Simulation summary

Within LDA, ordered Ga0.5Al0.5 (space group Pm-3m, #221) is found to have a density of states within about 0.2 eV of the Fermi level of 0.401 states/eV per atom and a mean Fermi velocity of 15.90 10⁵ m/s.

Within PBE, ordered Sn0.5Si0.5O2 (space group Cmmm, #65) (ε_biax = -3% in the (001) plane, all other strains zero) (remark: without LO-TO splitting) is found to have a top optical phonon of 887 cm-1.